DFT results

TiN(111) having a complete layer of O at the next N positions with H on one O in three, as against amorphous HfO2 with 6.7 OH/nm², initial uptake of MoO2Cl2 after the inhibitor butanethiol (100 Pa; a layer with a one-molecule gap in each cell wherever it stays), P_prec = 10 Pa; transition-state theory on r²SCAN+rVV10 (no better than guessing on published processes) (remark: this method missed its lab check on sticking probabilities; first steps on ideal surfaces, not a film's selectivity; one patch of a glass that a learned potential made; the limits are for a further step that takes 1 s or no time; this approach missed its lab check on selectivity; uptake on oxidised TiN is rough); lower limit of log10(uptake rate on oxidized TiN / uptake rate on HfO2) at 250 °C -1.4; upper limit of log10 of the uptake rate on oxidised TiN over that on HfO2 at 250 °C 0.0